Simulation summary

Within r²SCAN shifted to the HSE06 gap, orthorhombic LaPS (Pnma, #62) is found to have a refractive index for 589 nm light polarised parallel to the a-axis of 3.32, a refractive index n along [010] at λ = 589 nm of 3.56 and an index of refraction along c at a wavelength of 589 nm of 3.05.
Within r²SCAN shifted to the HSE06 gap, rhombohedral Ba2Sr(AsO4)2 (R-3m, #166) is found to have a refractive index for 589 nm light polarised normal to the c axis of 1.80 and an index of refraction along c at a wavelength of 589 nm of 1.81.
tetragonal MnO2 (P42/m, #84) was studied in r²SCAN+U shifted to the HSE06 gap, where its refractive index for 589 nm light polarised normal to the c axis equals 2.29 and its index of refraction along c at a wavelength of 589 nm equals 2.49. When MnO2 (phase not stated) is measured, the refractive index is 2.25 (at 589 nm).
Within r²SCAN+rVV10 shifted to the HSE06 gap, Cs2MgCdBr6 (R-3m) is found to have a refractive index for 589 nm light polarised normal to the c axis of 1.87 and an index of refraction along c at a wavelength of 589 nm of 1.88.
monoclinic KCo(SeO4)2 (C2/m, #12) was studied in r²SCAN+U shifted to the HSE06 gap, where its 589 nm refractive index along an indicatrix axis inclined at 47° to a equals 1.91, its n at 589 nm along the indicatrix axis 41° from the crystallographic c axis equals 1.91 and its refractive index at 589 nm in a direction 8° from the b axis equals 1.94.
Within r²SCAN+U shifted to the HSE06 gap, RbUCl4 (C2/c) is found to have an index of refraction along c at a wavelength of 589 nm of 0.82, an index of refraction for 589 nm light polarized perpendicular to the bc-plane of 1.79 and a refractive index n along [010] at λ = 589 nm of 1.81.
triclinic Tl3WBr2Cl6 (P-1, #2) was studied in r²SCAN+U+rVV10 shifted to the HSE06 gap, where its index of refraction for 589 nm light polarized perpendicular to the bc-plane equals 2.05, its refractive index at 589 nm in a direction 3° from the b axis equals 2.23 and its refractive index at 589 nm nearly normal to the ab plane equals 2.41.
Within r²SCAN+rVV10 shifted to the HSE06 gap, monoclinic AgIn5S8 (C2, #5) is found to have a n at 589 nm along the indicatrix axis 19° from the crystallographic c axis of 2.55, a 589 nm refractive index along an indicatrix axis inclined at 18° to a of 2.59 and a refractive index n along [010] at λ = 589 nm of 2.60.
KSrCoCl5 (C2/c) was studied in r²SCAN+U+rVV10 shifted to the HSE06 gap, where its 589 nm index of refraction with vibration direction approximately normal to (100) equals 1.62, its n at 589 nm along the indicatrix axis 6° from the crystallographic c axis equals 1.64 and its refractive index n along [010] at λ = 589 nm equals 1.64.
Within r²SCAN+rVV10 shifted to the HSE06 gap, rhombohedral Tl2MgCdBr6 (R-3, #148) is found to have a refractive index for 589 nm light polarised normal to the c axis of 2.14 and an index of refraction along c at a wavelength of 589 nm of 2.10.
Within r²SCAN+rVV10 shifted to the HSE06 gap, C4H8ClN3O (P21/c) is found to have a n at 589 nm along the indicatrix axis 55° from the crystallographic c axis of 1.53, a refractive index n along [010] at λ = 589 nm of 1.74 and a 589 nm refractive index along an indicatrix axis inclined at 20° to a of 1.77.
trigonal BaUZrO6 (P-31c, #163) was studied in r²SCAN shifted to the HSE06 gap with spin–orbit coupling, where its refractive index for 589 nm light polarised normal to the c axis equals 2.02 and its index of refraction along c at a wavelength of 589 nm equals 1.86.
monoclinic Na2Pb3NpS6 (C2/m, #12) was studied in r²SCAN+rVV10 shifted to the HSE06 gap, where its 589 nm refractive index along an indicatrix axis inclined at 12° to a equals 2.86, its refractive index n along [010] at λ = 589 nm equals 2.91 and its n at 589 nm along the indicatrix axis 31° from the crystallographic c axis equals 3.07.
orthorhombic Ag2O (Ibam, #72) was studied in r²SCAN shifted to the HSE06 gap, where its refractive index for 589 nm light polarised parallel to the a-axis equals 2.83, its refractive index n along [010] at λ = 589 nm equals 2.99 and its index of refraction along c at a wavelength of 589 nm equals 3.39. When Ag2O (Pn-3m) is measured, the refractive index is 2.7.
orthorhombic Rb2CuNiO4 (Fdd2, #43) was studied in r²SCAN+U shifted to the HSE06 gap, where its refractive index for 589 nm light polarised parallel to the a-axis equals 2.15, its refractive index n along [010] at λ = 589 nm equals 1.89 and its index of refraction along c at a wavelength of 589 nm equals 1.54.
Within r²SCAN+U shifted to the HSE06 gap, NiMnIn2O6 (P21/c) is found to have a n at 589 nm along the indicatrix axis 9° from the crystallographic c axis of 2.49, a 589 nm index of refraction with vibration direction approximately normal to (100) of 2.53 and a refractive index n along [010] at λ = 589 nm of 2.55.
tetragonal Ag2(SH)Cl (P4mm, #99) was studied in r²SCAN+rVV10 shifted to the HSE06 gap, where its refractive index for 589 nm light polarised normal to the c axis equals 2.31 and its index of refraction along c at a wavelength of 589 nm equals 2.16.
Within r²SCAN shifted to the HSE06 gap, ScGa(BO3)2 (R-3) is found to have a refractive index for 589 nm light polarised normal to the c axis of 1.85 and an index of refraction along c at a wavelength of 589 nm of 1.79.
Within r²SCAN+rVV10 shifted to the HSE06 gap, C14H10CdO6 (P2/c) is found to have a n at 589 nm along the indicatrix axis 5° from the crystallographic c axis of 1.60, a refractive index n along [010] at λ = 589 nm of 1.89 and a 589 nm index of refraction with vibration direction approximately normal to (100) of 2.11.
Within r²SCAN+rVV10 shifted to the HSE06 gap, trigonal Cs2AgNdI6 (P-3m1, #164) is found to have a refractive index for 589 nm light polarised normal to the c axis of 2.12 and an index of refraction along c at a wavelength of 589 nm of 2.10.
orthorhombic NiVO(PO4)2 (Pnma, #62) was studied in r²SCAN+U shifted to the HSE06 gap, where its refractive index for 589 nm light polarised parallel to the a-axis equals 2.57, its refractive index n along [010] at λ = 589 nm equals 2.19 and its index of refraction along c at a wavelength of 589 nm equals 2.02.
monoclinic Tl3Nd2TbTe6 (C2/m, #12) was studied in r²SCAN+rVV10 shifted to the HSE06 gap, where its refractive index n along [010] at λ = 589 nm equals 3.55, its 589 nm refractive index along an indicatrix axis inclined at 4° to a equals 3.55 and its refractive index at 589 nm nearly normal to the ab plane equals 3.58.
monoclinic Na3Nd2TbSe6 (C2/m, #12) was studied in r²SCAN+rVV10 shifted to the HSE06 gap, where its refractive index at 589 nm normal to the ab plane equals 2.44, its refractive index n along [010] at λ = 589 nm equals 2.62 and its refractive index for 589 nm light polarised parallel to the a-axis equals 2.62.
SbSe2 (C2/m) was studied in r²SCAN+rVV10 shifted to the HSE06 gap, where its refractive index at 589 nm normal to the ab plane equals 3.84, its refractive index n along [010] at λ = 589 nm equals 5.02 and its refractive index for 589 nm light polarised parallel to the a-axis equals 5.61.